Computed values

Within G0W0 with the Bethe-Salpeter equation (from r²SCAN), Na3Nb3O6(BO3)2 in P31m is found to have a lowest direct exciton energy (G0W0+BSE) of 4.44 eV and a computed exciton binding energy Eb accounted for in the optical band gap of 0.58 eV.

Within r²SCAN+U, CrVO5 in Cc is found to have a formation energy per atom of -1.99 eV atom⁻¹.